First-principles data

LaTe2 (Pma2), electron carriers by HSE06 with spin–orbit coupling -> thermopower at 900 K for a doping level of 1e+18 cm⁻³ 93 uV/K, thermopower at 900 K for a doping level of 1e+19 cm⁻³ 90 uV/K, thermopower at 900 K for a doping level of 1e+20 cm⁻³ 46 uV/K, thermopower at 900 K for a doping level of 1e+21 cm⁻³ -81 uV/K
NaTbS2 (R-3m), electron carriers by HSE06 -> thermopower at 900 K for a doping level of 1e+18 cm⁻³ -674 uV/K, thermopower at 900 K for a doping level of 1e+19 cm⁻³ -476 uV/K, thermopower at 900 K for a doping level of 1e+20 cm⁻³ -281 uV/K, thermopower at 900 K for a doping level of 1e+21 cm⁻³ -114 uV/K
CaSn2O3 (Pnma), holes by r2SCAN with spin–orbit coupling -> thermopower at 900 K for a doping level of 1e+18 cm⁻³ 734 uV/K, thermopower at 900 K for a doping level of 1e+19 cm⁻³ 536 uV/K, thermopower at 900 K for a doping level of 1e+20 cm⁻³ 338 uV/K, thermopower at 900 K for a doping level of 1e+21 cm⁻³ 148 uV/K
MgHgSeS (R3m), valence-band holes by r2SCAN with spin–orbit coupling (remark: The undoped crystal's own electrons and holes change the coefficient by 10 μV/K or more up to 10¹⁸ per cm³ at 900 K, and the second set's often at heavier doping and lower temperature too. Those values hang on the gap, and on giving electrons and holes the same relaxation time. r2SCAN usually makes a gap too narrow. HSE06 gives these bands a gap of 1.12 eV) -> thermopower at 900 K for a doping level of 1e+18 cm⁻³ 191 uV/K, thermopower at 900 K for a doping level of 1e+19 cm⁻³ 461 uV/K, thermopower at 900 K for a doping level of 1e+20 cm⁻³ 280 uV/K, thermopower at 900 K for a doping level of 1e+21 cm⁻³ 121 uV/K
La3RuI3 (P2_1/m), electron carriers by r2SCAN with spin–orbit coupling (remark: The undoped crystal's own electrons and holes change the coefficient by 10 μV/K or more up to 10²⁰ per cm³ at 300 K, up to 10²¹ at 600 K and up to 10²¹ at 900 K, and the second set's often at heavier doping and lower temperature too. Those values, of which some even have their sign reversed, hang on the overlap, and on giving electrons and holes the same relaxation time. r2SCAN can close a real gap. HSE06 gives these bands a gap of 0.14 eV) -> thermopower at 900 K for a doping level of 1e+18 cm⁻³ 27 uV/K, thermopower at 900 K for a doping level of 1e+19 cm⁻³ 26 uV/K, thermopower at 900 K for a doping level of 1e+20 cm⁻³ 18 uV/K, thermopower at 900 K for a doping level of 1e+21 cm⁻³ -26 uV/K
ZnRh2Se4 (Fd-3m), valence-band holes by HSE06 with spin–orbit coupling -> thermopower at 900 K for a doping level of 1e+18 cm⁻³ 303 uV/K, thermopower at 900 K for a doping level of 1e+19 cm⁻³ 576 uV/K, thermopower at 900 K for a doping level of 1e+20 cm⁻³ 384 uV/K, thermopower at 900 K for a doping level of 1e+21 cm⁻³ 180 uV/K
SrGa4O7 (Pmn21), electrons by HSE06 with spin–orbit coupling -> thermopower at 900 K for a doping level of 1e+18 cm⁻³ -507 uV/K, thermopower at 900 K for a doping level of 1e+19 cm⁻³ -311 uV/K, thermopower at 900 K for a doping level of 1e+20 cm⁻³ -135 uV/K
skutterudite CoAs3 (Im-3), valence-band holes by r2SCAN with spin–orbit coupling (remark: The undoped crystal's own electrons and holes change the coefficient by 10 μV/K or more up to 10¹⁹ per cm³ at 600 K and up to 10¹⁹ at 900 K, and the second set's often at heavier doping and lower temperature too. Those values hang on the gap, and on giving electrons and holes the same relaxation time. r2SCAN usually makes a gap too narrow. HSE06 gives these bands a gap of 0.58 eV) -> thermopower at 900 K for a doping level of 1e+18 cm⁻³ 79 uV/K, thermopower at 900 K for a doping level of 1e+19 cm⁻³ 96 uV/K, thermopower at 900 K for a doping level of 1e+20 cm⁻³ 80 uV/K
Ba3Ga2O6 (I4/mmm), valence-band holes by HSE06 with spin–orbit coupling -> thermopower at 900 K for a doping level of 1e+18 cm⁻³ 782 uV/K, thermopower at 900 K for a doping level of 1e+19 cm⁻³ 584 uV/K, thermopower at 900 K for a doping level of 1e+20 cm⁻³ 387 uV/K, thermopower at 900 K for a doping level of 1e+21 cm⁻³ 204 uV/K
Cu6SnWS8 (F-43m), holes by HSE06 with spin–orbit coupling -> thermopower at 900 K for a doping level of 1e+18 cm⁻³ 761 uV/K, thermopower at 900 K for a doping level of 1e+19 cm⁻³ 563 uV/K, thermopower at 900 K for a doping level of 1e+20 cm⁻³ 366 uV/K, thermopower at 900 K for a doping level of 1e+21 cm⁻³ 177 uV/K
K2B12H12 (Fm-3), electron carriers by r2SCAN with spin–orbit coupling -> thermopower at 900 K for a doping level of 1e+18 cm⁻³ -564 uV/K, thermopower at 900 K for a doping level of 1e+19 cm⁻³ -367 uV/K, thermopower at 900 K for a doping level of 1e+20 cm⁻³ -181 uV/K
Ca2LaAgSe4 (P2/m), holes by r2SCAN with spin–orbit coupling (remark: The undoped crystal's own electrons and holes change the coefficient by 10 μV/K or more up to 10¹⁸ per cm³ at 900 K, and the second set's often at heavier doping and lower temperature too. Those values hang on the gap, and on giving electrons and holes the same relaxation time. r2SCAN usually makes a gap too narrow. HSE06 gives these bands a gap of 1.75 eV) -> thermopower at 900 K for a doping level of 1e+18 cm⁻³ 747 uV/K, thermopower at 900 K for a doping level of 1e+19 cm⁻³ 576 uV/K, thermopower at 900 K for a doping level of 1e+20 cm⁻³ 379 uV/K, thermopower at 900 K for a doping level of 1e+21 cm⁻³ 186 uV/K
zircon-type ScAsO4, electron carriers by r2SCAN with spin–orbit coupling -> thermopower at 900 K for a doping level of 1e+18 cm⁻³ -616 uV/K, thermopower at 900 K for a doping level of 1e+19 cm⁻³ -420 uV/K, thermopower at 900 K for a doping level of 1e+20 cm⁻³ -240 uV/K, thermopower at 900 K for a doping level of 1e+21 cm⁻³ -112 uV/K
TiSn3O8 (Immm), valence-band holes by r2SCAN with spin–orbit coupling -> thermopower at 900 K for a doping level of 1e+18 cm⁻³ 707 uV/K, thermopower at 900 K for a doping level of 1e+19 cm⁻³ 509 uV/K, thermopower at 900 K for a doping level of 1e+20 cm⁻³ 313 uV/K, thermopower at 900 K for a doping level of 1e+21 cm⁻³ 140 uV/K
Ba2OSe (P4/nmm), valence-band holes by HSE06 with spin–orbit coupling -> thermopower at 900 K for a doping level of 1e+18 cm⁻³ 767 uV/K, thermopower at 900 K for a doping level of 1e+19 cm⁻³ 569 uV/K, thermopower at 900 K for a doping level of 1e+20 cm⁻³ 372 uV/K, thermopower at 900 K for a doping level of 1e+21 cm⁻³ 186 uV/K
K2NiF4-type K2ZnF4, valence-band holes by HSE06 with spin–orbit coupling -> thermopower at 900 K for a doping level of 1e+18 cm⁻³ 786 uV/K, thermopower at 900 K for a doping level of 1e+19 cm⁻³ 588 uV/K, thermopower at 900 K for a doping level of 1e+20 cm⁻³ 392 uV/K, thermopower at 900 K for a doping level of 1e+21 cm⁻³ 216 uV/K
Sn2IF3 (Cmcm), valence-band holes by HSE06 with spin–orbit coupling -> thermopower at 900 K for a doping level of 1e+18 cm⁻³ 687 uV/K, thermopower at 900 K for a doping level of 1e+19 cm⁻³ 490 uV/K, thermopower at 900 K for a doping level of 1e+20 cm⁻³ 303 uV/K, thermopower at 900 K for a doping level of 1e+21 cm⁻³ 162 uV/K
MgSb2F12 (P-1), electron carriers by HSE06 with spin–orbit coupling -> thermopower at 900 K for a doping level of 1e+18 cm⁻³ -604 uV/K, thermopower at 900 K for a doping level of 1e+19 cm⁻³ -406 uV/K, thermopower at 900 K for a doping level of 1e+20 cm⁻³ -216 uV/K, thermopower at 900 K for a doping level of 1e+21 cm⁻³ -66 uV/K
Ga2AlN3 (Imm2), electrons by HSE06 with spin–orbit coupling -> thermopower at 900 K for a doping level of 1e+18 cm⁻³ -455 uV/K, thermopower at 900 K for a doping level of 1e+19 cm⁻³ -261 uV/K, thermopower at 900 K for a doping level of 1e+20 cm⁻³ -101 uV/K
Ba4Bi2O (I4mm), electron carriers by HSE06 with spin–orbit coupling -> thermopower at 900 K for a doping level of 1e+18 cm⁻³ -127 uV/K, thermopower at 900 K for a doping level of 1e+19 cm⁻³ -277 uV/K, thermopower at 900 K for a doping level of 1e+20 cm⁻³ -139 uV/K
K3Ag3As2 (R-3m), valence-band holes by HSE06 with spin–orbit coupling -> thermopower at 900 K for a doping level of 1e+18 cm⁻³ 718 uV/K, thermopower at 900 K for a doping level of 1e+19 cm⁻³ 521 uV/K, thermopower at 900 K for a doping level of 1e+20 cm⁻³ 332 uV/K, thermopower at 900 K for a doping level of 1e+21 cm⁻³ 174 uV/K
S4I2O15 (P1), valence-band holes by r2SCAN with spin–orbit coupling (remark: The holes are so heavy that they may hop rather than move in bands, which the calculation assumes) -> thermopower at 900 K for a doping level of 1e+18 cm⁻³ 744 uV/K, thermopower at 900 K for a doping level of 1e+19 cm⁻³ 545 uV/K, thermopower at 900 K for a doping level of 1e+20 cm⁻³ 347 uV/K, thermopower at 900 K for a doping level of 1e+21 cm⁻³ 146 uV/K
alpha-LiAlH4 (P21/c), holes by HSE06 with spin–orbit coupling -> thermopower at 900 K for a doping level of 1e+18 cm⁻³ 700 uV/K, thermopower at 900 K for a doping level of 1e+19 cm⁻³ 502 uV/K, thermopower at 900 K for a doping level of 1e+20 cm⁻³ 305 uV/K, thermopower at 900 K for a doping level of 1e+21 cm⁻³ 124 uV/K
Rb2LaNb2O7Cl (P4/mmm), electron carriers by r2SCAN with spin–orbit coupling -> thermopower at 900 K for a doping level of 1e+18 cm⁻³ -608 uV/K, thermopower at 900 K for a doping level of 1e+19 cm⁻³ -410 uV/K, thermopower at 900 K for a doping level of 1e+20 cm⁻³ -214 uV/K, thermopower at 900 K for a doping level of 1e+21 cm⁻³ -48 uV/K
CaBi4S7 (Cm), valence-band holes by HSE06 with spin–orbit coupling -> thermopower at 900 K for a doping level of 1e+18 cm⁻³ 588 uV/K, thermopower at 900 K for a doping level of 1e+19 cm⁻³ 492 uV/K, thermopower at 900 K for a doping level of 1e+20 cm⁻³ 301 uV/K, thermopower at 900 K for a doping level of 1e+21 cm⁻³ 126 uV/K
Cu2HgIn2S5 (Cm), holes by r2SCAN with spin–orbit coupling (remark: The undoped crystal's own electrons and holes change the coefficient by 10 μV/K or more up to 10¹⁹ per cm³ at 300 K, up to 10²⁰ at 600 K and up to 10²⁰ at 900 K, and the second set's often at heavier doping and lower temperature too. Those values, of which some even have their sign reversed, hang on the gap, and on giving electrons and holes the same relaxation time. r2SCAN usually makes a gap too narrow. HSE06 gives these bands a gap of 0.75 eV) -> thermopower at 900 K for a doping level of 1e+18 cm⁻³ -60 uV/K, thermopower at 900 K for a doping level of 1e+19 cm⁻³ -42 uV/K, thermopower at 900 K for a doping level of 1e+20 cm⁻³ 117 uV/K, thermopower at 900 K for a doping level of 1e+21 cm⁻³ 125 uV/K
ZrP2O7 (Pa-3), holes by r2SCAN with spin–orbit coupling (remark: The holes are so heavy that they may hop rather than move in bands, which the calculation assumes) -> thermopower at 900 K for a doping level of 1e+18 cm⁻³ 863 uV/K, thermopower at 900 K for a doping level of 1e+19 cm⁻³ 664 uV/K, thermopower at 900 K for a doping level of 1e+20 cm⁻³ 466 uV/K, thermopower at 900 K for a doping level of 1e+21 cm⁻³ 269 uV/K
Ag2HgGeS4 (I-42m), electron carriers by HSE06 with spin–orbit coupling -> thermopower at 900 K for a doping level of 1e+18 cm⁻³ -409 uV/K, thermopower at 900 K for a doping level of 1e+19 cm⁻³ -220 uV/K, thermopower at 900 K for a doping level of 1e+20 cm⁻³ -82 uV/K
PtSe2 (R-3m), electrons by r2SCAN with spin–orbit coupling (remark: The undoped crystal's own electrons and holes change the coefficient by 10 μV/K or more up to 10¹⁸ per cm³ at 300 K, up to 10²⁰ at 600 K and up to 10²⁰ at 900 K, and the second set's often at heavier doping and lower temperature too. Those values hang on the gap, and on giving electrons and holes the same relaxation time. r2SCAN usually makes a gap too narrow. HSE06 gives these bands a gap of 0.46 eV) -> thermopower at 900 K for a doping level of 1e+18 cm⁻³ -132 uV/K, thermopower at 900 K for a doping level of 1e+19 cm⁻³ -144 uV/K, thermopower at 900 K for a doping level of 1e+20 cm⁻³ -219 uV/K, thermopower at 900 K for a doping level of 1e+21 cm⁻³ -153 uV/K
Cd2SeS (I-42d), electron carriers by HSE06 with spin–orbit coupling -> thermopower at 900 K for a doping level of 1e+18 cm⁻³ -391 uV/K, thermopower at 900 K for a doping level of 1e+19 cm⁻³ -204 uV/K, thermopower at 900 K for a doping level of 1e+20 cm⁻³ -71 uV/K
CsCl-type LiAg (Pm-3m), electron carriers by r2SCAN with spin–orbit coupling (remark: The undoped crystal's own electrons and holes change the coefficient by 10 μV/K or more up to 10²¹ per cm³ at 300 K, up to 10²¹ at 600 K and up to 10²¹ at 900 K, and the second set's often at heavier doping and lower temperature too. Those values hang on the overlap, and on giving electrons and holes the same relaxation time. r2SCAN can close a real gap. HSE06 gives these bands no gap) -> thermopower at 900 K for a doping level of 1e+18 cm⁻³ -9 uV/K, thermopower at 900 K for a doping level of 1e+19 cm⁻³ -9 uV/K, thermopower at 900 K for a doping level of 1e+20 cm⁻³ -9 uV/K, thermopower at 900 K for a doping level of 1e+21 cm⁻³ -9 uV/K
Ag3AsO4 (P-43n), electron carriers by HSE06 with spin–orbit coupling -> thermopower at 900 K for a doping level of 1e+18 cm⁻³ -490 uV/K, thermopower at 900 K for a doping level of 1e+19 cm⁻³ -296 uV/K, thermopower at 900 K for a doping level of 1e+20 cm⁻³ -124 uV/K